DFT results

formula, case, functional, remark, "O 1s binding energy (referenced to the vacuum level of the adsorbate-free surface, calibrated to one measured line) [eV]", ΔBE(O 1s) vs. the substrate peak [eV], O 1s initial-state shift vs. the substrate line [eV], "O 1s XPS shift due to final-state effects, measured from the substrate's own peak [eV]"
amorphous SiO2 with 4.1 OH per nm², "O atom (in C4H11O3Si; bonded to C and Si; accepting an H bond from O) of the adsorbed product of the step O-Si(OEt)3* + H2O → O-Si(OH)(OEt)2* + EtOH (earlier: Si(OEt)4 binds at O-H and loses OEt as EtOH), coverage 0.69 per nm²", r²SCAN ΔSCF on r²SCAN+rVV10 geometries, "its lab check passed, but had no case like this; one small patch, and a learned potential made the glass; the surface is metastable, as it has a lower form; the product may have lower forms", 538.09, -0.12, -0.18, 0.06